With r2SCAN, we obtain for In4MnPd5 (P4/mmm, No. 123) (remark: not the ground state) a density of electronic states g(E) within roughly 0.2 eV on either side of the Fermi level of 0.364 states/eV per atom, a spin polarization near the Fermi level of -5.58 %, an arithmetic mean of the Voigt and Reuss shear moduli of 33.44 GPa, a Young's modulus (Voigt–Reuss–Hill average) of 92.60 GPa, an elastic modulus C11 of 152.8 GPa and an elastic modulus C12 of 123.1 GPa.
With rMS-RPBEl, we obtain for GaPbBi2 (Fm-3m, No. 225) (remark: doubtful) a density of electronic states g(E) within roughly 0.2 eV on either side of the Fermi level of 0.658 states/eV per atom and a Fermi velocity averaged over the Fermi surface of 9.476 10⁵ m/s.